methylated a-SiO2 slab modeling SiOCH, bearing 2.8 Si-CH3 groups and 1.4 OH groups per nm², butylsilane adsorbed, in-plane cell area 1.45 nm² by optB88-vdW//r²SCAN+rVV10 (remark: not checked against measurements; one patch of a glass that a learned potential made; the slab may have a lower form) -> molecular adsorption energy (negative if bound) -0.83 eV